{"compound": "AgNa2N", "space_group": "P4/mmm", "method": "PBE+D3(BJ)", "mean atomic volume [Å^3/atom]": 23.1}
{"compound": "GaAl2As3", "space_group": "I-4m2", "method": "PBEsol", "calculated min. direct gap [eV]": 1.215}
{"compound": "Sr3Fe2VO8", "space_group": "P1", "method": "PBE+U", "net magnetic moment μ [μ_B/atom]": 0.29}
{"compound": "HfTiO4", "space_group": "P21212", "system": "-1% biaxial strain in the (001) plane", "method": "PBE", "longest O–X distance (X = first-shell neighbor) [Å]": 2.192, "(001) out-of-plane strain [%]": 1.044}